Computed values

ClO₄TmW(111) surface (#2), outermost layer Tm, subsurface O, from the bulk band edges / DFT (r2SCAN) (remark: 4f levels left out) / VBM depth below vacuum: 6.97 eV
half-Heusler niobium iron antimonide, Nb vacancy / r2SCAN with HSE06 band edges / ZPL for capture of a valence-band hole (initial charge state -2): 0.68 eV / reorganisation energy λ for hole capture by a centre of charge -2: 0.08 eV / luminescence band maximum for radiative capture of a hole by the defect with charge -2: 0.60 eV / PL band width W(300 K) for hole capture by the -2 state: 0.15 eV